Computed values

r2SCAN ΔSCF on r2SCAN+rVV10 geometries gives a surface Hf atom (bonded to 6 O, and to N of the adsorbate; 1.3 Å below the adsorbate-free surface's top heavy atom; one of 2 alike) beside reacted benzotriazole (split into C6H4N3 (on Hf) and H (on O)) on clean (-111)-oriented monoclinic HfO2 surface (surface coverage 0.76 nm⁻²) (remark: its lab check passed, but had no case like this; other products may be lower; less sure for a transition metal in a compound) a hafnium 4f7/2 core-electron binding energy shift (ΔCEBE) from the same level in the substrate of -0.07 eV, an initial-state contribution to the Hf 4f7/2 core-level shift relative to the substrate peak of -0.08 eV and a core-hole screening contribution to the Hf 4f7/2 BE shift relative to the substrate signal of 0.01 eV.